First-principles data

AlHSe (I212121)
functional: r2SCAN+rVV10
V/N: 20.2 Å^3/atom

InZrSe3 (P-3m1)
functional: r2SCAN+rVV10
V/N: 27.0 Å^3/atom

Li1 Mo1 O3 (#2)
functional: r2SCAN meta-GGA
V/N: 10.5 Å^3/atom

Ca1 Hg3 (#194)
functional: r2SCAN meta-GGA
V/N: 24.5 Å^3/atom